First-principles data

1. Fr2EuAgBr6 (Fm-3m): r2SCAN+rVV10 Drude plasma frequency 0.99 eV, Fermi-surface rms average of v_F 1.72 ×10⁵ m/s, ρ_0λ product 97.3 ×10⁻¹⁶ Ω m², transport spin polarization 100 %
2. Ni1 Si2 Sm1 (Cmcm): r2SCAN meta-GGA Drude plasma frequency 4.67 eV, Fermi-surface rms average of v_F 6.03 ×10⁵ m/s, ρ_0λ product 14.6 ×10⁻¹⁶ Ω m², minimum plasma frequency 3.71 eV, max. plasma freq. 5.19 eV, electrical resistivity times electron mean free path (ρ·λ) for transport along the best axis 12.3 ×10⁻¹⁶ Ω m²
3. Ag5 Ga1 Mg2 (Pbam): r2SCAN meta-GGA Drude plasma frequency 7.19 eV, Fermi-surface rms average of v_F 11.3 ×10⁵ m/s, ρ_0λ product 11.2 ×10⁻¹⁶ Ω m², minimum plasma frequency 7.07 eV, max. plasma freq. 7.39 eV, electrical resistivity times electron mean free path (ρ·λ) for transport along the best axis 10.7 ×10⁻¹⁶ Ω m²
4. Ag4 La5 Pt1 (P4/mmm): r2SCAN meta-GGA Drude plasma frequency 4.29 eV, Fermi-surface rms average of v_F 4.80 ×10⁵ m/s, ρ_0λ product 13.7 ×10⁻¹⁶ Ω m², minimum plasma frequency 3.71 eV, max. plasma freq. 4.55 eV, electrical resistivity times electron mean free path (ρ·λ) for transport along the best axis 12.0 ×10⁻¹⁶ Ω m²
5. Au1 Pd8 Te2 (C2/m): r2SCAN meta-GGA Drude plasma frequency 3.79 eV, Fermi-surface rms average of v_F 4.47 ×10⁵ m/s, ρ_0λ product 16.4 ×10⁻¹⁶ Ω m², minimum plasma frequency 3.35 eV, max. plasma freq. 4.00 eV, electrical resistivity times electron mean free path (ρ·λ) for transport along the best axis 14.5 ×10⁻¹⁶ Ω m²
6. Mg1 Rh3 Zn4 (P4/mmm): r2SCAN meta-GGA Drude plasma frequency 5.27 eV, Fermi-surface rms average of v_F 7.72 ×10⁵ m/s, ρ_0λ product 14.0 ×10⁻¹⁶ Ω m², minimum plasma frequency 3.72 eV, max. plasma freq. 5.89 eV, electrical resistivity times electron mean free path (ρ·λ) for transport along the best axis 11.2 ×10⁻¹⁶ Ω m²
7. Ba5Pd2Ga (I4/mcm): r2SCAN meta-GGA Drude plasma frequency 1.73 eV, Fermi-surface rms average of v_F 2.62 ×10⁵ m/s, ρ_0λ product 48.1 ×10⁻¹⁶ Ω m², minimum plasma frequency 1.48 eV, max. plasma freq. 1.84 eV, electrical resistivity times electron mean free path (ρ·λ) for transport along the best axis 42.5 ×10⁻¹⁶ Ω m²
8. B2 Ca1 Ni7 Sr2 (R-3m): r2SCAN meta-GGA Drude plasma frequency 2.01 eV, Fermi-surface rms average of v_F 3.34 ×10⁵ m/s, ρ_0λ product 43.2 ×10⁻¹⁶ Ω m², minimum plasma frequency 1.62 eV, max. plasma freq. 2.63 eV, electrical resistivity times electron mean free path (ρ·λ) for transport along the best axis 27.3 ×10⁻¹⁶ Ω m²
9. Mg3 Sc2 Y3 (Immm): r2SCAN meta-GGA Drude plasma frequency 2.01 eV, Fermi-surface rms average of v_F 1.93 ×10⁵ m/s, ρ_0λ product 26.1 ×10⁻¹⁶ Ω m², minimum plasma frequency 1.65 eV, max. plasma freq. 2.28 eV, electrical resistivity times electron mean free path (ρ·λ) for transport along the best axis 21.6 ×10⁻¹⁶ Ω m²
10. V3PdPt4 (Pmmm): r2SCAN meta-GGA Drude plasma frequency 2.88 eV, Fermi-surface rms average of v_F 2.58 ×10⁵ m/s, ρ_0λ product 17.2 ×10⁻¹⁶ Ω m², minimum plasma frequency 2.53 eV, max. plasma freq. 3.08 eV, electrical resistivity times electron mean free path (ρ·λ) for transport along the best axis 15.0 ×10⁻¹⁶ Ω m²
11. NbRh3Zn2 (P4/mmm): r2SCAN meta-GGA Drude plasma frequency 3.06 eV, Fermi-surface rms average of v_F 3.40 ×10⁵ m/s, ρ_0λ product 21.0 ×10⁻¹⁶ Ω m², minimum plasma frequency 3.02 eV, max. plasma freq. 3.08 eV, electrical resistivity times electron mean free path (ρ·λ) for transport along the best axis 18.6 ×10⁻¹⁶ Ω m²
12. Fe1 Ni12 Sb3 (P4/mmm): r2SCAN meta-GGA Drude plasma frequency 2.99 eV, Fermi-surface rms average of v_F 2.11 ×10⁵ m/s, ρ_0λ product 13.9 ×10⁻¹⁶ Ω m², minimum plasma frequency 2.64 eV, max. plasma freq. 3.15 eV, electrical resistivity times electron mean free path (ρ·λ) for transport along the best axis 12.4 ×10⁻¹⁶ Ω m²